Computed values

We ran band alignment (HSE06, as a correction to r²SCAN) on a (010)-oriented surface of SrTa2O6 (strontium metatantalate) in Pbcn (against: SiC) (remark: about 0.4 eV less on a face of like energy) and found that its lower of the HSE06 electron and hole injection barriers from cubic SiC at the lowest-energy surface is 1.82 eV.